Simulation summary

Task: estimate the r²SCAN+rVV10 result for substoichiometric polar Pca2_1 HfO$_2$ with uncompensated oxygen vacancies occupying 4.69% of the O sublattice (tetragonal-phase-mediated homogeneous ferroelectric switching, Hf$_{32}$O$_{61}$ supercell, zero external stress).
Answer: V‡ per cation site 32.96 Å^3 and theoretical E$_{gap}$ (at the transition state) 1.45 eV

Task: estimate the r²SCAN+rVV10 result for Zn/Hf co-substituted wurtzite GaN with cation-site fractions of 16.7% Zn and 16.7% Hf ((0001) film, biaxial strain ε = +2%, one quasi-random cation arrangement in a Ga$_{32}$Zn$_8$Hf$_8$N$_{48}$ cell).
Answer: ECN(N) 3.9 and average bond length l$_{av}$ of N 1.996 Å

Task: estimate the r²SCAN on r²SCAN+rVV10 geometries result for a surface Si atom (bonded to 3 N; level with the adsorbate-free surface's top heavy atom) beside adsorbed atomic O on pristine (0001) facet of β-phase Si$_3$N$_4$ (adsorbed at an areal density of 0.67/nm²) (remark: the surface is metastable, as it has a lower form; a bond of the surface opens).
Answer: Bader charge on Si in the ground state 2.88 e and Bader charge of Si with the core hole (hole charge included) 2.65 e

Q: What does transition-state theory on r²SCAN+rVV10 give for a single molybdenum atom on the (111) face of platinum (remark: this method missed its lab check on barriers; the program warned about an electronic state)?
A: The adatom hop rate per path along the easy diffusion direction at 25 °C is 890000 s⁻¹, the adatom hop rate per path along the easy diffusion direction at 100 °C is 2.3e+07 s⁻¹, the adatom hop rate per path along the easy diffusion direction at 250 °C is 9e+08 s⁻¹ and the adatom hop rate per path along the easy diffusion direction at 400 °C is 7e+09 s⁻¹.

Task: estimate the HSE06-D3(BJ)//r²SCAN+rVV10 result for the reaction O-SiH(NMe2)2* → O-SiH(NMeCH2)* + HNMe2 (hydrogen transfer between ligands; following O-H* + SiH(NMe2)3 → O-SiH(NMe2)2* + HNMe2; the grafted Si is bonded to one O of the surface) on amorphous SiO$_2$ with 4.1 OH/nm² (surface cell area 1.45 nm²) (remark: not checked against measurements; one patch of a glass that a learned potential made).
Answer: activation energy E$_a$ 2.57 eV

Q: What does r²SCAN-D4//rev-vdW-DF2 give for solid Ni(C14H23)2 (C14H23 has SMILES CC(C)c1cc(C(C)C)c(C(C)C)[cH-]1) (P-1 molecular crystal with 1 formula unit in the primitive unit cell) (remark: the same calculation in rev-vdW-DF2 missed its lab check on differences between like compounds; melting and decomposition are ignored; this method overstates metal-organics' vapor pressures, on average over tenfold)?
A: The log10 of the vapor pressure in Pa at 25 °C is -3.6, the log10 of the vapor pressure in Pa at 175 °C is 3.5, the log10 of the vapor pressure in Pa at 225 °C is 4.9, the log10 of the vapor pressure in Pa at 275 °C is 6.0 and the T$_{subl}$ at p$_{sat}$ = 1 Torr is 409 K.

Q: What does HSE06 on r²SCAN geometries give for the (111) coherent twin boundary in InP (F-43m) (rotation twin, 3% tensile strain normal to the plane, including the work done against that constant stress, repeat distance 35 Å) (remark: not checked against measurements; a shift away from the gap comes only from the repetition)?
A: The theoretical BGN is -0.003 eV, the VBM shift relative to the perfect crystal is 0.005 eV and the conduction band offset relative to the perfect crystal (positive upward) is 0.008 eV.

Q: What does ωB97M-V//ωB97X-D3(BJ) give for the gas-phase dissociative electron attachment e⁻ + HfEt(NMe2)2 → Hf(NMe2)2⁻ + C2H5 (remark: not checked against measurements)?
A: The thermodynamic energy threshold E$_{thr}$ at 0 K is 2.74 eV.

Q: What does PBEsol ΔSCF on r²SCAN+rVV10 geometries give for a surface Ru atom (bonded to 6 Al and 4 Ru, and to Al of the adsorbate; level with the adsorbate-free surface's top heavy atom) beside intact adsorbed AlMe2(OiPr) on bare RuAl(110) (coverage 1.00 per nm²) (remark: its lab check passed, but had no case like this; its calibration, in a metal, may not carry over; at best metastable, as a reacted form is lower)?
A: The Ru 3d5/2 binding energy (referenced to the Fermi level, calibrated to one measured line) is 278.54 eV.

Q: What does r2SCAN give for the non-polar Pbcn phase of HfO$_2$ with 37.5% of the cations replaced by Ti (zero pressure, one Hf$_{20}$Ti$_{12}$O$_{64}$ SQS) (remark: not checked against measurements)?
A: The theoretical E$_{gap}$ (counting any defect levels) is 3.36 eV.

Task: estimate the r2SCAN result for an In atom (bonded to 5 O; 3.36 Å from the defect) at an O vacancy (charge +2; the missing O was bonded to 2 In and 2 Zn; nearest metals In at 2.2 Å, Zn at 2.3 Å, Zn at 2.4 Å, In at 2.5 Å and In at 3.4 Å) in In-Ga-Zn oxide (amorphous, 4:2:3 metal atomic ratio) (remark: such values missed their lab check, which had only other elements; a learned potential made the glass).
Answer: quadrupole coupling constant C_Q of ¹¹⁵In 115 MHz and electric field gradient asymmetry parameter 0.15

Q: What does r2SCAN give for a H$_{\mathrm{i}}$-v$_{\mathrm{O}}$ pair in cubic In$_2$O$_3$ (M$_{tot}$ = 0 μ_B at q = +3, M$_{tot}$ = 1 μ_B at q = +2) (remark: one charge is never the lowest (negative U); the pair isn't bound at some charges; such energies were too low in their lab check)?
A: The vertical electron photoionization energy of the defect in charge state +2 is 0.65 eV.